First-principles data

TASK predicts that nitrogen on the oxygen site near the interface of SiO₂ on polar-face Al₀.₂₅Ga₀.₇₅N (depth 2.1 Å in a-SiO₂ from interface 2 (N-face Al₀.₂₅Ga₀.₇₅N (000-1) against SiO₂), site coordinated by 1 Ga and 1 Si) (remark: one site in one model; shallow levels aren't counted) has a stable charge with the Fermi level at the VBM of Al0.25Ga0.75N of 2 e and a stable charge with the Fermi level at the CBM of Al0.25Ga0.75N of -1 e.